compound; symmetry; theory; reflectivity at 450 nm [%]; reflectivity at 550 nm [%]; reflectivity at 633 nm [%]; reflectivity at 650 nm [%]
Ba2Pt3AgSb4; P-4m2; r2SCAN+rVV10; 40; 38; 42; 44